DFT results

cubic RuPtZnAl in #216, (110) surface plane, film 4.2 angstroms in thickness by r2SCAN+SOC => surface energy σ 2.10 J m-2
cubic FrSnBr₃ in #221, Al(Sn), 25% Al substitution by TASK (remark: doubtful) => calculated largest energy gap near the Fermi level 0.921 eV
MoCo4Pt in F-43m, neutral Pt vacancy, 24-atom cell, from the pure elements by SevenNet-l3i5 (machine-learned potential) => formation enthalpy 1.88 eV
Sc5GeS5 in C2/m, (100) surface, 11.0 Å film by r2SCAN => mean NN distance 2.535 Å, z_max − z_min of the slab's atomic positions 9.610 Å, minimum nearest-neighbour distance 2.451 Å
tetragonal Sr₄Mg₃ in #139 by LDA => bulk modulus 20 GPa
rhombohedral InGaAl₃P₅ in #160, (112̄0) surface plane, film 3.9 angstroms in thickness by HSE03 => calculated smallest valence-to-conduction band gap at the same k-point 2.786 eV
tetragonal TiPt₈ in #139, Li(Pt) (next to 11 Pt and 1 Ti), 6.25% Li substitution by PBEsol => D(E) averaged from about 0.4 eV below to about 0.4 eV above E_F 0.731 states/eV per atom
ilmenite-type CuVO3 in R-3, Y substituting for V, 1 in 8 by rMS-RPBEl => calculated largest energy gap near the Fermi level 0.339 eV, calculated HOMO-LUMO energy gap ΔE_HL 0.000 eV
hexagonal LaZnSi in #194, (112̄0) surface plane, film 6.3 angstroms in thickness by r2SCAN+rVV10 => surface energy σ 1.51 J m-2
rhombohedral LiNi₂IO₆ in #146, V(Li)×, vs. pure elements, 40 atoms/cell by PBEsol => formation enthalpy 3.84 eV
WCrB in Pnma, neutral Cr-on-W antisite, 24-atom cell, from the pure elements by r2SCAN+rVV10 => formation enthalpy 0.65 eV
monoclinic Hf₃N₄ in #12, (001) surface plane, film 10.8 angstroms in thickness by HSEsol (remark: doubtful: it includes the strain energy of another functional's geometry) => surface energy σ 1.49 J m-2
BaSr2Fe2SnO9 in P-3m1 by MACE-MPA-0 (machine-learned potential) => G_H 68.63 GPa, modulus of elasticity (Hill average) 174.6 GPa, elastic stiffness constant C11 224.3 GPa, elastic stiffness constant C12 87.30 GPa, elastic stiffness constant C13 74.10 GPa, elastic stiffness constant C33 228.4 GPa
tetragonal MnV₂O₄ in #141, Pb(V), site fraction 1/8 by PBEsol (remark: not the ground state; doubtful: the cell isn't fully relaxed) => ΔE_sub 3.40 eV
TiSnSe4 in C2/m, sheet, 1 layer by TM (remark: doubtful: the cells may differ in a second way, such as a distortion that only some of them made, so their differences needn't come from the stated change) => E_vac − E_F 5.81 eV
rhombohedral V₃Ru₃Ga₂ in #160 by vdW-DF3-opt2 => D(E) averaged from about 0.2 eV below to about 0.2 eV above E_F 0.663 states/eV per atom